Computed values

BiAlSe2 [#15]; DFT-r2SCAN; ⟨d_NN⟩ (Se site, 3-fold coordination): 2.541 Å
GaSeCl [P21/m]; r2SCAN+D3(BJ); ⟨d_NN⟩ (Se site, 3-fold coordination): 2.454 Å
Mo2WHfSe8 [#5]; r2SCAN+rVV10; ⟨d_NN⟩ (Se site, 3-fold coordination): 2.566 Å
BiScKCsSe4 [#10]; DFT-r2SCAN; ⟨d_NN⟩ (Se site, 3-fold coordination): 2.864 Å